Simulation summary

r²SCAN+rVV10 gives a C atom (in C2H6N; bonded to 3 H and N; one of 2 alike) of the adsorbed product of the step W(NtBu)2(NMe2)2 → W(NtBu)2(NMe2)* + NMe2* on bare TiN(100) surface (0.86 nm⁻² coverage) (remark: the product may have lower forms) a shortest bond length C-H of 1.09 Å, a longest bond length C-H of 1.11 Å, a bond length C-N of 1.44 Å and a height above the adsorbate-free surface's top heavy atom of 3.0 Å. r²SCAN+rVV10 gives a C atom (bonded to 3 H and N; one of 2 alike) of intact adsorbed SiMe3(NMe2) on bare InP(110) (coverage 0.68 per nm²) a shortest bond length C-H of 1.09 Å, a longest bond length C-H of 1.10 Å, a bond length C-N of 1.48 Å and a height above the adsorbate-free surface's top heavy atom of 1.6 Å.